Simulation summary

HSE06 run on Nb2MgSe4 [Pbcn] finished: theoretical least direct gap = 0.83 eV, theoretical band gap with spin-orbit coupling = 0.68 eV
r²SCAN+rVV10 run on Zn2P2S6 [C2/m] finished: volume = 19.8 Å³ per atom
r2SCAN run on LaSc18Hf5N24 [I4/mmm] finished: shear modulus = 167 GPa, Young's modulus = 401 GPa
HSE06 run on Nb3HfO6 [R-3] finished: theoretical least direct gap = 2.23 eV
r²SCAN+U run on Al8Co3MgO16 [P-4m2] finished: largest atomic moment = 2.49 μB, magnetisation = 0.00 T, lead of parallel spins over the best other order = -8 meV per magnetic atom
r2SCAN run on GaFeRh2 [I4/mmm] finished: density = 10.25 g/cm³, energy above competing phases = -30 meV/atom, cohesive energy = 5.15 eV/atom, states at Fermi level = 0.49 per eV per atom
r2SCAN run on Co4ThCsGe2P2 [P4/mmm] finished: density = 6.97 g/cm³, energy above competing phases = 74 meV/atom, cohesive energy = 4.52 eV/atom, states at Fermi level = 0.33 per eV per atom
HSE06+D3 run on Al2LiSbTe2 [I-4m2] finished: magnetic moment = 0.00 μB per atom